- cobalt (space group P6$_3$/mmc, no. 194), vacancy on the Co site at the edge ⟨a⟩ dislocation gliding on {1-100}, Burgers vector 1/3⟨11-20⟩, line along [0001], glide plane (1-100), one defect per 8.2 Å of line: r²SCAN on RPBE geometries (remark: this method missed its lab check in other metals; this method wrongly puts fcc cobalt below hcp) defect–dislocation binding energy, positive for attraction 1.10 eV
- isolated Mo adatom on two pseudomorphic Ta layers grown on Mo(110): r²SCAN+rVV10 (remark: not checked against measurements; the added element's arrangement is assumed) ΔE$_{hop}$, easy direction 0.456 eV
- (OH)_S defect in isolated 1L 1T-ZrS$_2$: r²SCAN+rVV10 (remark: depends on the cell's size; not checked against measurements) formation energy when neutral (from O2 gas, H2 gas and α-S) -1.86 eV
- H atom adsorbed on the Ru(10$\bar{1}$1) surface: rev-vdW-DF2 shortest H–Ru bond length between adsorbate and surface 1.86 Å
- amorphous In-Ga-Zn-O (In:Ga:Zn = 1:3:6), Zn atom (bonded to 4 O; 3.07 Å from the defect) at an O vacancy holding two H (charge +2; as one H on metal and a hydroxyl; the missing O was bonded to 1 In, 1 Ga and 2 Zn; nearest metals Ga at 1.9 Å, Zn at 2.0 Å, Zn at 2.2 Å, In at 3.1 Å and Ga at 3.5 Å): DFT (r2SCAN) (remark: such values missed their lab check; a learned potential made the glass) C_Q(⁶⁷Zn) -14.3 MHz, quadrupolar asymmetry parameter η$_Q$ 0.06
- cubic perovskite strontium titanate, C substitutional on Sr (C$_{Sr}$): DD-RSH-CAM ε(0/2+) − E$_v$ 4.04 eV, E$_c$ − ε(0/2+) 0.23 eV
- Ge4 S1 Se3 (space group P$\bar{1}$, no. 2), Zr substitutional on Ge (Zr$_{Ge}$), an ordered alloy, on the 2i site with 1 S + 2 Se neighbours at a mean 2.53 Å, in the growth that favours it most, with chemical potentials relative to the elements of -4.2 eV for Zr and 0 eV for Ge: r²SCAN+rVV10 with HSE06 band edges (remark: a lower state may be missing; not checked against measurements) formation energy at the VBM for charge state +2 1.14 eV, formation energy at the VBM for charge state +1 1.70 eV, formation energy at the VBM for charge state 0 2.81 eV, formation energy (E$_F$ = E$_g$/2) 2.43 eV
- gas-phase EI fragmentation CFBrI$_2$ + e⁻ → [CBrI$_2$]⁺ + F + 2e⁻: r²SCAN-D4//ωB97X-D3(BJ) thermodynamic threshold energy at 0 K 11.72 eV